According to r²SCAN+rVV10, a surface Ti atom (bonded to H and 7 Si, and to C and Al of the adsorbate; 0.1 Å above the adsorbate-free surface's top heavy atom) beside reacted AlMeCl2 (inserted into a surface bond) on bare (001) surface of C54-TiSi2 (adsorbed at an areal density of 0.64/nm²) (remark: the thin slab distorts; the surface is metastable, as it has a lower form; other products may be lower) has a Ti–H bond length of 2.14 Å, a minimum Ti–Si bond length of 2.58 Å, a longest Ti–Si bond length of 2.82 Å, a Ti–C(ads) bond length of 2.39 Å and a Ti–Al(ads) bond length of 2.77 Å.